{"formula": "ScIn2Al2N5", "sg": "Imm2", "case": "Cd substituting for Al, 1 in 10", "xc": "r²SCAN", "total magnetization of the cell [Bohr magnetons]": 1, "largest atomic spin magnetic moment [Bohr magnetons]": 0.471}
{"formula": "cubic HfMg4O8Sn", "sg": "F-43m", "case": "Vac_Mg×, supercell size: 28 atoms", "xc": "TASK", "total magnetization of the cell [Bohr magnetons]": 2, "largest atomic spin magnetic moment [Bohr magnetons]": 0.429}
{"formula": "Hf2Zr2S7Se", "sg": "P3m1", "case": "neutral Hf interstitial, 48-atom cell", "xc": "r2SCAN+rVV10", "remark": "doubtful", "total magnetization of the cell [Bohr magnetons]": 0.444, "largest atomic spin magnetic moment [Bohr magnetons]": 0.040}
{"formula": "MgO", "sg": "Fm-3m", "case": "Rh substituting for Mg, 1 in 27", "xc": "r2SCAN+D3(BJ)-ATM", "total magnetization of the cell [Bohr magnetons]": 1, "largest atomic spin magnetic moment [Bohr magnetons]": 0.735}
{"formula": "monoclinic S3Ti", "sg": "P2_1/m", "case": "Rh_S (site 2 of 3), 1 in every 24 substituted", "xc": "optB88-vdW", "total magnetization of the cell [Bohr magnetons]": 1.003, "largest atomic spin magnetic moment [Bohr magnetons]": 0.542}
{"formula": "chalcopyrite CuGaSe2", "case": "Pt_Cu, x_Pt = 10%", "xc": "GGA-PBEsol", "remark": "doubtful", "total magnetization of the cell [Bohr magnetons]": 0.182, "largest atomic spin magnetic moment [Bohr magnetons]": 0.058}
{"formula": "Ruddlesden-Popper Ba2O4Sn", "case": "vanadium substituting for tin, 1 in every 5 substituted", "xc": "r²SCAN", "total magnetization of the cell [Bohr magnetons]": 1, "largest atomic spin magnetic moment [Bohr magnetons]": 0.855}
{"formula": "MnS2", "sg": "Pm", "case": "neutral S interstitial, 24-atom cell", "xc": "HSE", "total magnetization of the cell [Bohr magnetons]": 0.000, "largest atomic spin magnetic moment [Bohr magnetons]": 3.357}
{"formula": "monoclinic As2Fr2Ge", "sg": "C2/c", "case": "Ge_As×, supercell size: 30 atoms", "xc": "r²SCAN", "total magnetization of the cell [Bohr magnetons]": 1, "largest atomic spin magnetic moment [Bohr magnetons]": 0.287}
{"formula": "hexagonal Ge5Sn", "sg": "P6_3mc", "case": "As_Ge (site 4 of 5), 1 in every 40 substituted", "xc": "r2SCAN+rVV10", "remark": "doubtful", "total magnetization of the cell [Bohr magnetons]": 0.000, "largest atomic spin magnetic moment [Bohr magnetons]": 0.000}
{"formula": "CaZnSbH", "sg": "R3m", "case": "Sn substituting for Sb, 12.5% Sn", "xc": "GGA-PBEsol", "remark": "doubtful", "total magnetization of the cell [Bohr magnetons]": 0.371, "largest atomic spin magnetic moment [Bohr magnetons]": 0.061}
{"formula": "rhombohedral BiBr6InK2", "sg": "R3", "case": "Ti_Bi, 1 in every 4 substituted", "xc": "r²SCAN", "total magnetization of the cell [Bohr magnetons]": 1, "largest atomic spin magnetic moment [Bohr magnetons]": 0.935}
{"formula": "monoclinic PdS2SeSi", "sg": "C2/m", "case": "P_Se, 1 in every 6 substituted", "xc": "rVV10", "total magnetization of the cell [Bohr magnetons]": 1, "largest atomic spin magnetic moment [Bohr magnetons]": 0.275}
{"formula": "monoclinic Br2FeH4O2", "sg": "C2/m", "case": "Cr_Fe, 1 in every 5 substituted", "xc": "r2SCAN+rVV10", "remark": "doubtful: the moment doesn't fit the electron count, so bands are partly filled on this k-mesh", "total magnetization of the cell [Bohr magnetons]": 19.89, "largest atomic spin magnetic moment [Bohr magnetons]": 3.491}
{"formula": "tetragonal O4TiZn2", "case": "Ga_Ti, 1 in every 4 substituted", "xc": "DFT-LDA", "remark": "doubtful", "total magnetization of the cell [Bohr magnetons]": 0.106, "largest atomic spin magnetic moment [Bohr magnetons]": 0.022}
{"formula": "stannite CdCu2GeSe4", "sg": "I-42m", "case": "Fe_Cu, 1 in every 8 substituted", "xc": "r2SCAN+rVV10", "total magnetization of the cell [Bohr magnetons]": 3.074, "largest atomic spin magnetic moment [Bohr magnetons]": 2.954}
{"formula": "rhombohedral FeLa2O6Sn", "sg": "R-3", "case": "Zr_La, 1 in every 6 substituted", "xc": "optB86b-vdW+U", "remark": "not the ground state", "total magnetization of the cell [Bohr magnetons]": 13, "largest atomic spin magnetic moment [Bohr magnetons]": 4.323}
{"formula": "rutile O2Sn", "sg": "P4_2/mnm", "case": "Co_Sn, 1 in every 8 substituted", "xc": "TM", "total magnetization of the cell [Bohr magnetons]": 1, "largest atomic spin magnetic moment [Bohr magnetons]": 0.826}
{"formula": "cubic F2Hg3S2", "sg": "I2_13", "case": "O_F, x_O = 6.25%", "xc": "r²SCAN", "total magnetization of the cell [Bohr magnetons]": 1, "largest atomic spin magnetic moment [Bohr magnetons]": 0.560}
{"formula": "tetragonal O5SiSr3", "sg": "P4/ncc", "case": "In_Si, 1 in every 4 substituted", "xc": "GGA-PBEsol", "total magnetization of the cell [Bohr magnetons]": 1, "largest atomic spin magnetic moment [Bohr magnetons]": 0.220}
{"formula": "orthorhombic MgN2Si", "case": "Se_N (site 2 of 2), x_Se = 3.12%", "xc": "WC", "total magnetization of the cell [Bohr magnetons]": 1, "largest atomic spin magnetic moment [Bohr magnetons]": 0.318}
{"formula": "trigonal Al4As3In2Sb3", "sg": "P3m1", "case": "Al_Sb× (site 2 of 3), supercell size: 48 atoms", "xc": "r²SCAN", "remark": "doubtful", "total magnetization of the cell [Bohr magnetons]": 0.211, "largest atomic spin magnetic moment [Bohr magnetons]": 0.019}
{"formula": "theta-Al2O3", "sg": "C2/m", "case": "H substituting for O (site 1 of 3), 2.78% H", "xc": "r2SCAN+D3(BJ)", "total magnetization of the cell [Bohr magnetons]": 1, "largest atomic spin magnetic moment [Bohr magnetons]": 0.112}
{"formula": "chalcostibite CuSbS2", "sg": "Pnma", "case": "Ti substituting for Cu, 1 in 8", "xc": "DFT-LDA", "remark": "doubtful", "total magnetization of the cell [Bohr magnetons]": 0.078, "largest atomic spin magnetic moment [Bohr magnetons]": 0.062}